Calculated properties

1. cubic SrTiO$_{3}$, $\mathrm{Se_{O}}$, 1/24 substitution: DFT-r2SCAN (remark: doubtful: the cell's symmetry or starting geometry may have kept it from a lower structure) ⟨d⟩ from the doped site to its 2 NNs 2.295 Å, change in cell volume per atom 4.758 %
2. montroydite (HgO) (Pnma), Bi substituting for Hg, 12.5% Bi: r2SCAN+D3(BJ) (remark: doubtful) ⟨d⟩ from the doped site to its 2 NNs 2.208 Å
3. orthorhombic K$_{2}$AgVSe$_{4}$ (Fddd), $\mathrm{Te_{Se}}$, 1/16 substitution: DFT-HSE06 ⟨d⟩ from the doped site to its 2 NNs 2.636 Å, change in cell volume per atom 1.314 %
4. SiO2 (C2/c), Br substituting for O (site 1 of 3), 8.33% Br: DFT-HSE06 ⟨d⟩ from the doped site to its 2 NNs 2.559 Å, change in cell volume per atom 11.85 %
5. orthorhombic AgNCO (Cmcm), $\mathrm{Sc_{Ag}}$, 12.5% Sc-doped: r2SCAN+rVV10 ⟨d⟩ from the doped site to its 2 NNs 2.080 Å
6. tetragonal BaTeSe$_{2}$ (P4mm), $\mathrm{Bi_{Se}}$, 6.25% Bi-doped: DFT-PBEsol ⟨d⟩ from the doped site to its 2 NNs 3.108 Å, change in cell volume per atom 3.051 %
7. monoclinic NaAsS$_{2}$ (Cc), $\mathrm{Cl_{S}}$ (4-fold site), 1/16 substitution: DFT-r2SCAN (remark: doubtful: the result may have an error that comes from the set-up or the analysis) ⟨d⟩ from the doped site to its 2 NNs 2.604 Å